Calculated properties

r2SCAN+rVV10 gives triclinic C<sub>14</sub>H<sub>14</sub>B<sub>2</sub>CuN<sub>2</sub>O<sub>8</sub>S<sub>4</sub> in P-1 an enthalpy of formation of -0.50 eV/atom.

r2SCAN predicts that Ag5Sn in C2 has an enthalpy of formation of 0.01 eV/atom.

r2SCAN gives monoclinic Ca<sub>2</sub>Ir<sub>2</sub>Zn<sub>3</sub>In in Cm an enthalpy of formation of -0.42 eV/atom.

r2SCAN predicts that monoclinic Ti<sub>3</sub>O<sub>3</sub>N<sub>2</sub> in Cm has an enthalpy of formation of -2.58 eV/atom.